We ran r2SCAN+rVV10 on the band of the skeletal bend at N bonded to two C, Hf and N (mixed with the skeletal bend at Hf bonded to two Cl, two N and two O; 2 modes per cell) at the reacting site after the step O-HfCl3* + Me2NNH2 → O-HfCl2(NHNMe2)* + HCl (earlier: HfCl4 binds at O-H and loses Cl as HCl) on α-cristobalite SiO2(101) with 4.9 single silanols per nm² (1.6 nm² cell) (remark: not checked against measurements; the product may have lower forms) and found that its out-of-plane IR intensity per cell is 11 km/mol.